{"compound": "rock salt magnesium oxide", "system": "Ni on the Mg site, charge -1, spin 1/2, about D2h symmetry, nucleus: Mg with 6 O at 2.05 to 2.11 Å, 4.2 Å from the atom with the most spin, mean of 2 alike", "method": "DD-PBE0 on HSE06 geometries", "²⁵Mg nuclear quadrupole coupling constant [MHz]": -2.03, "atomic spin population (Voronoi partitioning) [electrons]": 0.002}
{"compound": "alpha-alumina", "space_group": "R-3c, No. 167", "system": "complex of Mg on the Al site and Ga on the Al site, charge 0, spin 1/2, about C1 symmetry, nucleus: Mg with 6 O at 1.94 to 2.07 Å, part of the defect, 2.02 Å from the atom with the most spin", "method": "r2SCAN on HSE06 geometries", "²⁵Mg nuclear quadrupole coupling constant [MHz]": 4.20, "atomic spin population (Voronoi partitioning) [electrons]": -0.002}